DFT results

r2SCAN+rVV10 run on one Li atom on a free-standing 1H-MoSe₂ sheet missing one complete MoSe_6 trigonal prism, at the transition state for passing through (remark: the top is a crossing of two electronic states) finished: distance of closest approach between Li and Se atoms = 3.24 angstrom